At the DFT (r2SCAN) level, orthorhombic AlTa$_3$O$_9$ [Pmc2$_1$] shows a heat of formation of -3.01 eV/atom.
At the hybrid DFT (HSE06) level, monoclinic zinc azide [C2] shows a heat of formation of 0.47 eV/atom. Measurements on Zn(N3)2 (phase not stated) find a formation enthalpy of 52 kcal/mol, or 0.322 eV/atom (298.15 K).
At the r2SCAN+U level, orthorhombic CuMg$_2$O$_3$ [Immm] shows a heat of formation of -2.24 eV/atom.
According to DFT (r2SCAN), monoclinic Cu$_2$HgSiSeS$_3$ [Cm] has a heat of formation of -0.46 eV/atom.
At the r2SCAN+rVV10 level, hexagonal Sr$_5$As$_3$Cl [P6$_3$/mcm] shows a heat of formation of -1.67 eV/atom.
According to DFT (r2SCAN), monoclinic Pd$_5$Se [C2/m] has a heat of formation of -0.10 eV/atom.
According to r2SCAN+rVV10, rhombohedral ZnAlSbTe [R3m] has a heat of formation of -0.38 eV/atom.
At the DFT (r2SCAN) level, LiCaPd [Pnma] shows a heat of formation of -0.47 eV/atom.
At the DFT (r2SCAN) level, monoclinic Sc$_8$RuAg$_2$ [C2/m] shows a heat of formation of -0.17 eV/atom.
At the DFT (r2SCAN) level, MgZn2-type KAu$_2$ shows a heat of formation of -0.34 eV/atom.
According to r2SCAN+rVV10, hexagonal indium monoselenide [P6$_3$mc] has a heat of formation of -0.65 eV/atom. Measurements on InSe (phase not stated) find a formation enthalpy of -28.2 kcal/mol (298 K, combustion calorimetry).
At the DFT (r2SCAN) level, orthorhombic Ca$_3$Ag$_6$In$_5$ [Immm] shows a heat of formation of -0.34 eV/atom.
At the DFT (r2SCAN) level, orthorhombic Ca$_7$Pb$_3$N$_2$ [Cmmm] shows a heat of formation of -0.92 eV/atom.
According to DFT (r2SCAN), orthorhombic Sr$_3$TaAs$_3$O [Pnma] has a heat of formation of -1.70 eV/atom.
According to DFT-PBEsol, tetragonal rubidium tetraperoxotantalate [I-42m] has a heat of formation of -1.48 eV/atom.
According to DFT (r2SCAN), triclinic Mn$_3$PaO$_6$ [P1] has a heat of formation of -2.58 eV/atom.
At the r2SCAN+rVV10 level, Ag2CdSnTe2Se2 [Fmm2] shows a heat of formation of -0.29 eV/atom.
According to r2SCAN+rVV10, cubic CsPbF3 [Pm-3m] has a heat of formation of -2.73 eV/atom.
At the DFT (r2SCAN) level, monoclinic Ni$_3$GeS$_4$ [C2] shows a heat of formation of -0.41 eV/atom.
At the DFT (r2SCAN) level, monoclinic PaCF [C2/m] shows a heat of formation of -2.00 eV/atom.
According to DFT (r2SCAN), R-niobium pentoxide has a heat of formation of -2.88 eV/atom. In the lab, Nb2O5 (phase not stated) shows a formation enthalpy of -455.2 kcal/mol (298 K, combustion calorimetry).
At the r2SCAN+rVV10 level, tetragonal lead(II) oxide shows a heat of formation of -1.27 eV/atom. In experiments on it, the formation enthalpy is -219 kJ/mol, or -1.135 eV/atom (litharge, 298 K).
At the DFT (r2SCAN) level, cubic CaHfPt$_2$ [Fm-3m] shows a heat of formation of -0.92 eV/atom.
At the DFT (r2SCAN) level, tetragonal BeAs$_2$ [I4$_1$22] shows a heat of formation of 0.02 eV/atom.